Calculated properties

- Rb4Cu6O5 (space group P31m): r2SCAN+U net magnetic moment μ 0.00 μ_B/atom
- CsAlSi7P2 (space group P21/m): hybrid DFT (HSE06) net magnetic moment μ 0.00 μ_B/atom
- Mg3Al8Si3P14 (space group Pm): DFT-PBEsol net magnetic moment μ 0.00 μ_B/atom
- YCdSnSbO7 (space group Imma): DFT (r2SCAN) net magnetic moment μ 0.00 μ_B/atom